| compound | symmetry | method | remark | formation enthalpy [eV atom⁻¹] |
|---|---|---|---|---|
| Sr4ZnMg | P4/mmm | DFT-PBEsol | - | -0.07 |
| Rh1 W1 Zr2 | No. 123 | BLYP | - | -0.44 |
| C1 Fe2 Ga1 | No. 12 | DFT (LDA) | not the ground state; doubtful: it includes the strain energy of another functional's geometry | -0.13 |
| H2 In2 O2 S1 Se1 | No. 6 | DFT-PBEsol | - | -0.99 |
| Au4 Mn1 | No. 12 | SevenNet-l3i5 (machine-learned potential) | not the ground state | -0.07 |
| Ag1 Au5 Si1 | No. 123 | DFT-PBEsol | - | -0.06 |
| Cd1 Mg1 P4 Si2 | No. 82 | PBEsol+D3(BJ) | - | -0.28 |
| As3 Ga5 In2 Sb4 | No. 8 | DFT (LDA) | doubtful: it includes the strain energy of another functional's geometry | -0.16 |
| Ta2VSi2Ge | Cmmm | RPA@r2SCAN | - | -0.15 |
| C2 N1 Ti3 | No. 164 | DFT (LDA) | doubtful: it includes the strain energy of another functional's geometry | -1.35 |
| Ba2 Cu1 Ge6 Ni1 | No. 38 | DFT (r2SCAN) | - | -0.41 |
| Mo1 Pd1 Ta2 | No. 123 | vdW-DF2 | - | -0.17 |
| P1 Si1 Sr1 | No. 129 | DFT (LDA) | doubtful: it includes the strain energy of another functional's geometry | -0.60 |
| Cu1 Ge1 Sb1 Te1 | No. 160 | DFT (r2SCAN) | - | -0.04 |
| HfInS2 | R-3m | DFT (LDA) | doubtful: it includes the strain energy of another functional's geometry | -1.23 |
| Ca1 Ge2 Pd1 Pt1 | No. 119 | PET-OMAD-S (machine-learned potential) | - | -0.76 |
| Ba1 Cu2 Ga1 | No. 166 | DFT (LDA) | - | -0.22 |
| As1 Mn1 Ru2 | No. 225 | DFT-PBEsol | - | -0.10 |
| Au1 F5 Rb2 | No. 123 | DFT (r2SCAN) | - | -2.10 |
| C5 Nb1 Si2 Ta2 | No. 156 | r2SCAN+SOC | - | -0.08 |
| As1 In1 Ru1 | No. 189 | DFT-PBEsol | - | 0.15 |
| Sb2 Zn1 | No. 33 | hybrid DFT (HSE06) | - | -0.11 |
| Cd3 Mg2 Se3 Te2 | No. 160 | PBEsol+D3(BJ) | doubtful: it includes the strain energy of another functional's geometry | -0.60 |
| Ga3AlSeTe2S3 | Cm | BEEF-vdW | doubtful: it includes the strain energy of another functional's geometry | -0.59 |